Compound & System & Functional & Remark & Result \\
\hline
clean (0001) surface of ruthenium & reaction HfCp(NMe2)3 → C11H22HfN3* + H* (by C-H scission; HfCp(NMe2)3 = (cyclopentadienyl)tris(dimethylamido)hafnium) at a full inhibitor layer of N,N-dimethylaniline (bound by PhNMe2 → C8H10N* + ½ H2; 1.9 per nm²), 1.57 nm² cell & r2SCAN+rVV10 & not checked against measurements; a product has no bond to the surface, and might desorb & ΔE$_{rxn}$ (separated reactants → adsorbed products) 0.03 eV \\
dissociation step *MoO$_2$(CH$_3$)Br → *MoO$_2$Br + *CH$_3$ on the (110) facet of Mo & - & RPBE//rev-vdW-DF2 & this method puts whole depositions too far uphill & energy of reaction with all species adsorbed separately -0.32 eV \\
regular-density glassy SiO$_2$ (structure created by bond switching) & reaction Si-O + HF → Si-F + H-O of one molecule with one Si-O bond, lowest found in a search over such bonds & r2SCAN on r2SCAN+rVV10 geometries & the same calculation in r2SCAN+rVV10 missed its lab check on reaction energies; the glass is a bond-switching model & energy of the product minus that of the free molecule plus the empty glass -1.15 eV \\
dissociation step *CH$_2$C(O)CHC(CH)O → *CH$_2$C(O)CHCO + *CH on the (111) facet of Rh & - & r2SCAN+rVV10//rev-vdW-DF2 & not checked against measurements; the slab's lower magnetic state isn't used & energy of reaction with all species adsorbed separately -0.86 eV \\